Ca$_2$Au$_6$Sb, (10$\bar{1}$0) thin film, about 11 Å thick (on the ordered crystal's own axes), with Ag for the outermost Au by DFT-HSE06 => density of electronic states g(E) within roughly 0.2 eV on either side of the Fermi level 0.353 states/eV per atom
TbIr2Si2 [P4/nmm], (100) surface, 6.1 Å film by optPBE-vdW => net magnetization 1.15 Bohr magnetons per atom
UB12 [Fm-3m], (001) surface, 7.4 Å film by DFT-HSE06 => density of electronic states g(E) within roughly 0.2 eV on either side of the Fermi level 0.400 states/eV per atom
ordered RbCuS$_{0.5}$Te$_{0.5}$ [Amm2, #38], As substituting for S (AsS), 1 in 6 by DFT-r2SCAN => computed max. energy gap near E$_F$ 1.260 eV, computed HOMO-LUMO gap 0.251 eV
MnNi2Zn [I4/mmm], (100) surface, 3.7 Å film by WC => work function φ 4.25 eV
Mg2WRh3 [P4/mmm], Au substituting for Rh (next to 8 Mg and 4 Rh), 1 in 12 by BEEF-vdW => density of electronic states g(E) within roughly 0.4 eV on either side of the Fermi level 0.626 states/eV per atom
La$_2$IrPd(0 1 0) slab [P2$_1$/m, #11], 8.7 Å film by DFT-PBEsol => surface energy σ 1.19 J m-2
Co$_8$Ga$_7$Ni [Fd$\bar{3}$m, #227], far pair by rev-vdW-DF2 => density of electronic states g(E) within roughly 0.4 eV on either side of the Fermi level 0.695 states/eV per atom, degree of spin polarisation around E$_F$ -1.31 %, total magnetic moment per cell 1.202 Bohr magnetons, highest spin moment of any atom 0.190 Bohr magnetons